We ran r2SCAN on monoclinic La5Pt2O12 [#12] and found that its elastic stiffness constant C44 is 42.4 GPa, its elastic stiffness constant C55 is 49.8 GPa, its elastic stiffness constant C66 is 48.2 GPa, its elastic stiffness constant C15 is 17.9 GPa, its elastic stiffness constant C25 is 0.3 GPa and its elastic stiffness constant C35 is 0.4 GPa.
When BaCuAmS3 [Cmcm] is calculated with r2SCAN, the N(E_F) is 0.44 per eV per atom.